DD-PBE0 on HSE06 geometries predicts that Ba on Hf's site next to Ti on Hf's site in monoclinic HfO2 [P21/c] (charge -3, spin 1/2, about C1 symmetry, nucleus: Hf with 7 O at 2.06 to 2.21 Å, 3.2 Å from the atom with the most spin) has an atomic spin population (Voronoi partitioning) of 0.001 electrons.

PBEsol on HSE06 geometries predicts that the O–C complex (O(C)–C(Si)) in 3C-silicon carbide [F4̄3m, cubic] (3C polytype, charge +1, spin 1/2, about C3v symmetry, nucleus: Si with 4 C at 1.87 to 1.94 Å, 3.05 Å from the atom with the most spin, mean of 6 alike) has an atomic spin population (Voronoi partitioning) of 0.018 electrons.

DD-PBE0 on HSE06 geometries predicts that the Li–Au complex (Liᵢ–Au(Si)) in silicon (charge +1, spin 3/2, about C3v symmetry, nucleus: Au with 4 Si at 2.42 to 2.47 Å and 1 Li at 2.47 Å, part of the defect and with the most spin) (remark: the ground state is unsure) has an atomic spin population (Voronoi partitioning) of 0.418 electrons.